{"compound": "NaLiCuF6", "space_group": "P312", "system": "(11-20) surface, 7.5 Å film", "method": "r2SCAN meta-GGA", "ionization potential [eV]": 8.19}
{"compound": "Au7Sb3", "space_group": "#2", "system": "neutral gold-on-antimony antisite defect (Au_Sb) (10-fold site), 30-atom supercell, Au-rich conditions", "method": "DFT (PBEsol)", "ΔE_f [eV]": 0.07}
{"compound": "tetragonal lead(II) titanate", "method": "MGGAC", "calculated width of the largest electronic gap close to E_F [eV]": 2.095, "calculated energy separation between the highest filled and lowest empty states [eV]": 2.095}
{"compound": "(010)-oriented Hf5Zn surface", "space_group": "#65", "system": "19.4 Å thick layer", "method": "EV93", "work function [eV]": 3.45}
{"compound": "Eu2IrPt3", "space_group": "R-3m", "method": "r2SCAN meta-GGA", "cell volume per atom [Å3/atom]": 19.1}
{"compound": "Pt2Au2Cu3", "space_group": "#2", "method": "r2SCAN meta-GGA", "D(E) averaged from about 0.4 eV below to about 0.4 eV above E_F [states/eV per atom]": 0.403}
{"compound": "(010)-oriented Ni5Si surface", "space_group": "#65", "system": "10.2 Å thick layer", "method": "PET-OMat-S (machine-learned potential)", "γ_surf [J/m²]": 2.37}
{"compound": "Co2NiAl3", "space_group": "Cmmm", "method": "HSE06 hybrid DFT", "net magnetization [μB per atom]": 0.28}
{"compound": "WTi3C4", "space_group": "I4/mmm", "system": "Re substituting for W, 1 in 4", "method": "SevenNet-l3i5 (machine-learned potential)", "substitution energy E_sub [eV]": 0.82}
{"compound": "(100)-oriented Rb2AgVSe4 surface", "space_group": "#70", "system": "4.4 Å thick layer", "method": "HSE06 hybrid DFT", "ionization potential [eV]": 4.88}
{"compound": "Ca3ScCoO6", "space_group": "#167", "system": "nickel substitutional on cobalt (Ni_Co), site fraction 1/4", "method": "DFT (PBEsol)", "cell spin magnetic moment [μB]": 1, "largest atomic spin magnetic moment [μB]": 0.739}
{"compound": "Ge2SiC", "space_group": "Pm", "system": "In substituting for Si (next to 3 C), 1 in 6", "method": "DFT (PBEsol)", "substitution energy E_sub [eV]": 0.63}
{"compound": "WMo2Se4Te2", "space_group": "#8", "method": "r²SCAN+D3(BJ)", "reciprocal of the direction-averaged inverse hole effective mass [mₑ]": 0.994}
{"compound": "LaNiBi", "space_group": "#216", "method": "rMS-RPBEl", "reciprocal of the direction-averaged inverse hole effective mass [mₑ]": 0.147}
{"compound": "V5S4", "space_group": "I4/m", "method": "PET-MAD-S 1.6 (machine-learned potential)", "enthalpy of formation [eV atom⁻¹]": -1.04}
{"compound": "Ba2AlGa3Se8", "space_group": "#6", "method": "AM05", "remark": "doubtful: it includes the strain energy of another functional's geometry", "formation energy referenced to the Cccm phases of BaGa2Se4 and BaAl2Se4 [meV/atom]": 0.328}
{"compound": "Au2Ag5Zn4", "space_group": "C2/m", "system": "Ga substituting for Zn (next to 7 Ag, 2 Au and 3 Zn), 1 in 12", "method": "TASK", "D(E) averaged from about 0.4 eV below to about 0.4 eV above E_F [states/eV per atom]": 0.208}
{"compound": "(010)-oriented ordered Ge0.75Si0.25C surface", "space_group": "#8", "system": "13.0 Å thick layer", "method": "DFT (PBEsol)", "γ_surf [J/m²]": 0.85}
{"compound": "ilmenite-type zinc tin trioxide", "space_group": "#148", "system": "tantalum substitutional on zinc (Ta_Zn), site fraction 1/8", "method": "r²SCAN+rVV10", "substitution energy E_sub [eV]": -0.56}
{"compound": "ScCrO4", "space_group": "I41/amd", "method": "r2SCAN meta-GGA", "calculated energy gap [eV]": 0.00}
{"compound": "HfNi6Si4", "space_group": "#187", "system": "neutral silicon vacancy (V_Si) (9-fold site), cell size N_atoms = 33", "method": "DFT (PBEsol)", "remark": "doubtful: the average over energy may be far from the value at the Fermi level itself, and can even change the other way", "D(E) averaged from about 0.4 eV below to about 0.4 eV above E_F [states/eV per atom]": 0.518}
{"compound": "(001)-oriented La2GaN3 surface", "space_group": "#15", "system": "11.9 Å thick layer", "method": "HISS", "remark": "doubtful: it includes the strain energy of another functional's geometry", "γ_surf [J/m²]": 1.43}
{"compound": "Mn2Fe9Pt", "space_group": "#10", "method": "WC", "D(E) averaged from about 0.4 eV below to about 0.4 eV above E_F [states/eV per atom]": 1.028, "spin polarization near E_F [%]": 18.08, "largest atomic spin magnetic moment [μB]": 2.452}
{"compound": "(10-11)-oriented W7Co6 surface", "space_group": "#166", "system": "12.2 Å thick layer", "method": "vdW-DF3-opt1", "D(E) averaged from about 0.2 eV below to about 0.2 eV above E_F [states/eV per atom]": 1.048}
{"compound": "(010)-oriented Mn2HfWO8 surface", "space_group": "#65", "system": "7.0 Å thick layer", "method": "r2SCAN meta-GGA", "remark": "not the ground state", "γ_surf [J/m²]": 0.30}
{"compound": "SmSeO3Cl", "space_group": "#62", "method": "HISS", "largest atomic spin magnetic moment [μB]": 4.864}
{"compound": "Ba2SrTi3O9", "space_group": "Cmm2", "system": "neutral O vacancy (site 4 of 4), 30-atom cell", "method": "DD-RSH-CAM", "remark": "doubtful: the moment doesn't fit the electron count, so bands are partly filled on this k-mesh", "calculated width of the largest electronic gap close to E_F [eV]": 2.807, "calculated energy separation between the highest filled and lowest empty states [eV]": 0.000, "cell spin magnetic moment [μB]": 1.5, "largest atomic spin magnetic moment [μB]": 0.203}
{"compound": "Hf2NbAl", "space_group": "P4/mmm", "system": "neutral Nb vacancy, 32-atom cell", "method": "r2SCAN meta-GGA", "D(E) averaged from about 0.4 eV below to about 0.4 eV above E_F [states/eV per atom]": 0.916}
{"compound": "MgCd2HgTe4", "space_group": "R3m", "system": "(11-20) surface, 6.9 Å film", "method": "HISS", "calculated minimum vertical band gap [eV]": 2.432}
{"compound": "Ta3Ti3WCo5", "space_group": "#44", "method": "r2SCAN meta-GGA", "remark": "doubtful: it includes the strain energy of another functional's geometry", "formation energy referenced to the Immm phases of Ti6WCo5 and Ta6WCo5 [meV/atom]": 10.51}
{"compound": "Ba2Ag2Sn", "space_group": "C2/c", "system": "(010) surface, 6.3 Å film", "method": "r2SCAN meta-GGA", "γ_surf [J/m²]": 0.65}
{"compound": "Nb4InC2O", "space_group": "#187", "system": "neutral niobium vacancy (V_Nb) (6-fold site), cell size N_atoms = 32", "method": "r2SCAN meta-GGA", "average displacement of first-nearest-neighbor atoms away from the defect site [Å]": 0.060, "largest host-atom relaxation distance [Å]": 0.160}